Formula & Space group & Case & Method & Remark & Result \\
\hline
antiparallel bilayer of H-WTe2 on HfS2 in AbC AcA stacking & - & bottom-up stacking notation, uppercase anions, strained into a commensurate 1×1 cell & optB86b-vdW & not checked against measurements; rough, as the gap is nearly or fully closed & electrostatic potential step (vacuum above minus below) 459.3 mV; interlayer shear mode of rigid layers 16.0 cm-1; interlayer breathing mode of rigid layers 28.7 cm-1 \\
N$_2$H$_4$* dissociation to 2 NH$_2$* on Mo(321) pre-covered with 6.3 Br atoms/nm² & - & in-plane cell area 1.11 nm² & harmonic transition-state theory on rev-vdW-DF2 & this method missed its lab check on clean surfaces' barriers & log10 of the forward rate constant in s⁻¹ (200 °C) 8.2; log10 of the forward rate constant in s⁻¹ (300 °C) 9.1; log10 of the forward rate constant in s⁻¹ (400 °C) 9.7; log10 of the backward rate constant in s⁻¹ (300 °C, per site at unit coverages) -16.2 \\
initially bare cubic TaN(100), then modified (added Cl: 5.2 per nm²) & - & recoil ejection of Cl from the surface, kick along the outward normal to the Cl atom, which has 1 Cl-Ta bond to the surface and is outermost, 0.77 nm² cell at 0 K & PBEsol on r2SCAN geometries & not checked against measurements & frozen-atom removal energy (to take neutral Cl far away with every atom frozen) 4.47 eV \\
bare wurtzite ZnO(10$\bar{1}$0) surface & - & C atom (in C2H5; bonded to 3 H and C) of the adsorbed product of the step ZnEt2 → ZnEt* + Et*, at a coverage of 0.75/nm² & r2SCAN on r2SCAN+rVV10 geometries & the product may have lower forms & Bader charge of C (ground state) 0.01 e; Bader charge of C (with the core hole, counting its charge) -1.11 e; adsorbate's gain of Bader electrons with the core hole (which overstates the charge transfer) 0.23 \\
vapor-phase oxidative addition (OA) step RuCl2(CO)2 + CH3OH → RuH(CH3O)Cl2(CO)2 & - & - & CCSD(T)//ωB97X-D3(BJ) & the same calculation in ωB97M-V missed its lab check on transition metals' reaction enthalpies & reaction enthalpy at 298 K 74.7 kJ/mol \\
Pt2Si & I4/mmm & (110) surface, 16.7 Å slab, with a stepped cut in a cell of 5.58 × 5.96 Å, for the Si atom 2.38 Å below the outermost atom & r2SCAN meta-GGA & - & Bader charge 1.60 e; shortest Si-Pt distance 2.45 Å \\
Hf$_{0.5}$Zr$_{0.5}$O$_2$ + 12.5 at.% Sc + 6.25 at.% Mo (cation basis), orthorhombic Pbca, antipolar & - & fully relaxed, single Hf$_{13}$Zr$_{13}$Sc$_4$Mo$_2$O$_{64}$ SQS & HSE06 on r2SCAN+rVV10 geometries & not checked against measurements & energy relative to the polar Pca21 phase 4.8 meV per formula unit \\
the aqueous conversion of [Hg(C2O4)2(H2O)2]²⁻ (distorted square pyramidal, singlet, ligand bound by 3 carboxyl O) to [Hg(C2O4)2(H2O)]²⁻ (square pyramidal, singlet, ligand bound by 4 carboxyl O) & - & balanced by liquid water; ligand, in any protonation state: oxalate & LC-ωPBE-D3(BJ)/SMD//B3LYP-D4 with no outer waters & not checked against measurements & standard Gibbs energy change at 25 °C -21.1 kJ/mol \\
rutile SnO$_2$ & #136 & nitrogen–indium defect pair (N$_\text{O}$–In$_\text{Sn}$), most favourable atomic arrangement for each defect charge & DD-r2SCAN & the supercell may bias an open shell's anisotropy; not checked against measurements & slope of the formation energy with tensile biaxial strain in the (001) plane (charge +3, Fermi level at the valence band top) -159 meV/%; slope of the formation energy with tensile strain under uniaxial stress along [100] (charge +3, Fermi level at the valence band top, minimum over orientations) -57 meV/%; slope of the formation energy with tensile strain under uniaxial stress along [100] (charge +3, Fermi level at the valence band top, maximum over orientations) -6 meV/% \\
amorphous HfO$_2$ surface with 6.7 nm⁻² OH, modified by OH→Br replacement at 0.8 nm⁻² & - & recoil ejection of HfBr from the surface, whole HfBr group kicked along the outward surface normal, 6 Hf–O bonds to the surface, group's Hf atom 2.37 Å below the topmost atom, 1.19 nm² cell, 0 K & RPBE on r2SCAN geometries & not checked against measurements; a learned potential made the glass & frozen-atom removal energy (to take neutral HfBr far away with every atom frozen) 18.43 eV \\
4H-SiC & - & ruthenium in an interstitial position (Ru$_\text{i}$), total magnetization (μB): 0 for q = +2, 1 for q = +1 & HSE06 hybrid DFT & such energies were too low in their lab check & vertical emission energy if radiative (electron capture at charge +2) 0.76 eV; vertical photoionization energy (electron release from charge +1) 1.46 eV; vertical emission energy if radiative (hole capture at charge +1) 1.68 eV; vertical photoionization energy (hole release from charge +2) 2.38 eV \\
diamond cubic Si & #227 & zinc–tin defect pair (Zn$_\text{Si}$–Sn$_\text{Si}$), most favourable atomic arrangement for each defect charge & HSE06 hybrid DFT & the spin is unsure & transition level above valence band (0/-1) 0.47 eV; pressure coefficient of the transition level's height above the valence band (0/-1) 2 meV/GPa; pressure coefficient of the transition level's depth below the conduction band (0/-1) -19 meV/GPa \\